Calculated properties

We ran r²SCAN on Nb2TiZrN2 in Pm and found that its mean distance from the Nb site to its 3 nearest neighbours is 2.183 Å.
When VTaNb2C2 in Cm is calculated with GGA-PBEsol, the mean distance from the Nb site to its 3 nearest neighbours is 2.177 Å.
When Ta2Nb2CN in Pm is calculated with r²SCAN, the mean distance from the Nb site to its 3 nearest neighbours is 2.193 Å.